Computed values

## germanium, phosphorus–antimony complex (PGe–SbGe), at the measured lattice, charge 0, atom: Sb with 3 Ge at 2.62 to 2.63 Å, part of the defect
PBEsol ΔSCF on r²SCAN geometries results
remark: such values missed their lab check, which had only other elements; one k-point can split like atoms by about 0.3 eV
Sb 3d binding energy minus that of antimony substituting for germanium in charge state +1: -0.83 eV